First-principles data

* Nb2ZrCN2 (I4mm): PBEsol compression modulus 291 GPa
* ZnHg5S2Te4 (P3m1), on the lattice of Cd5ZnS2Te4: PET-OMAD-S (machine-learned potential) (remark: without LO-TO splitting) ω_max(Γ) 298 cm-1
* Pd4TeSe7 (P3m1): r2SCAN mass per unit volume 7.291 g/cm3, average nearest-neighbor distance 2.541 Å, cell length a 7.606 Å, lattice constant c 5.028 Å, avg. distance from Te to its 3 NNs 2.669 Å, avg. distance from Se to its 3 NNs 2.538 Å
* BaPbHf2O6 (Imm2): HSE06 cell length a 5.876 Å, lattice constant b 8.300 Å, lattice constant c 5.935 Å, mass per unit volume 9.150 g/cm3, average nearest-neighbor distance 2.161 Å
* AlCuMg (Imma): r2SCAN volume per atom 15.6 Å3/atom
* Sn2VTa (I4mm): PET-OMAD-S (machine-learned potential) volume per atom 20.5 Å3/atom
* PdTiGe (P-62m), -0.5% uniaxial strain along [11-20]: HSE06 calculated electronic band gap 0.00 eV
* Al3AuSr (I4mm): SOGGA heat of formation -0.46 eV atom⁻¹
* PbCl4 (C2/c), at 3 GPa: r²SCAN+D3(BJ) cell length a 11.41 Å, lattice constant b 5.012 Å, lattice constant c 9.859 Å, mass per unit volume 4.573 g/cm3, average nearest-neighbor distance 2.391 Å, minimum first-shell coordination distance d_min of Cl 2.390 Å
* AlGaBeSe4 (I-4), -1.6% biaxial strain in the (001) plane: r²SCAN+D3(BJ) calculated smallest valence-to-conduction band gap at the same k-point 2.536 eV
* ScAg2F5 (Immm): optPBE-vdW heat of formation -2.63 eV atom⁻¹
* Sn2TiTaC4 (P3m1): LDA heat of formation 0.46 eV atom⁻¹
* ZnAl2GeN4 (I-4): HSE06 calculated smallest valence-to-conduction band gap at the same k-point 4.113 eV
* Cu2Te2S (C2/m): r2SCAN near-Fermi-level density of states (DOS, window half-width ≈ 0.2 eV) 0.431 states/eV per atom
* GaKPH (P3m1): LDA volume per atom 18.7 Å3/atom
* CuIrMo6 (P4/mmm): r2SCAN calculated electronic band gap 0.00 eV